Calculated properties

Calculations on double perovskite Lu2NiMnO6 with r²SCAN+U shifted to the HSE06 gap yield a refractive index at long wavelengths of 2.31, an electronic permittivity of 5.32, a refractive index at 589 nm of 2.43, a birefringence at long wavelengths of 0.050, a birefringence at 589 nm of 0.062 and a Abbe number of 13. Calculations on AgScCr2O8·2H2O (space group P-1) with HSE06 hybrid DFT yield a calculated band gap of 2.84 eV. Calculations on BaNiRhGe2 (space group I-4m2) with r2SCAN meta-GGA yield a quadrupole coupling size (Ge) of 12.0 MHz and a highest NQR line (Ge) of 2.00 MHz. With r2SCAN meta-GGA, we obtain for BaAgAu2Sn (space group I-4m2) a permittivity at 633 nm (ε1) of -9.7 and a permittivity at 633 nm (ε2) of 17.